DFT results

r2SCAN meta-GGA run on CuHg2InSe4 (I-4), (001)-plane biaxial strain: -0.5% finished: wavenumber of the lowest-lying optical phonon at the Brillouin zone centre (negative if imaginary) = 27.46 cm⁻¹
DFT (PBEsol) run on Au2O8Pb5 (I4/mmm), same cell size and shape as Ba5Au2O8 finished: wavenumber of the lowest-lying optical phonon at the Brillouin zone centre (negative if imaginary) = -56.55 cm⁻¹